crystal, symmetry, case, functional, remark, magnetic moment per atom [μB/atom], expt.
tetragonal Heusler FeRh₂Sn, -, -, DFT-PBEsol, -, 0.95, "saturation moment per atom = 0.925 μB (tetragonally distorted Heusler, 4.2 K)"
monoclinic PtMnTe₄, P2/m, -, r2SCAN+rVV10, not the ground state, 0.56, -
orthorhombic IrPt₂Ni, Pmmm, -, MN15-L, -, 0.04, -
trigonal ZrNb₂ReS₈, P3m1, -0.8% biaxial strain in the (0001) plane, v2-sregTM, -, 0.05, -
orthorhombic MnSiO₃, Pmma, -, r2SCAN+rVV10, not the ground state, 1.00, -
anti-ThCr2Si2-type Er₂BiO₂, I4/mmm, -, DFT-HSE06, -, 1.19, -
MnCoSi4, P4/mmm, -, DFT-PBEsol, -, 0.01, -
tetragonal Ti₃Co₂Cu, P4/mmm, -, optPBE-vdW, -, 0.21, -
hexagonal YMnPb, P6₃/mmc, -, HISS, -, 1.58, -
monoclinic CuF₃, C2/m, -, PBEsol+D3(BJ), -, 0.00, -
tetragonal TiCuAu, I4mm, -, DFT-PBEsol, -, 0.10, -
trigonal CrHfAs₂, P3̄m1, -2% biaxial strain in the (0001) plane, r2SCAN+SOC, -, 0.00, -
MnNi5P, P4/mmm, -, DFT-PBEsol, -, 0.60, -
cubic LiBa₂TiO₆, Fm3̄m, on the lattice of LiBa2RuO6, WC, "doubtful: a missing or small moment may come from starting with too little spin, or none", 0.00, -
orthorhombic TiCoIrAl, Pmmm, on the lattice of TiCoNiAl, DFT-r2SCAN, -, 0.24, -
tetragonal Nb₃Mn₂Fe, P4/mmm, -, DFT-PBEsol, -, 0.11, -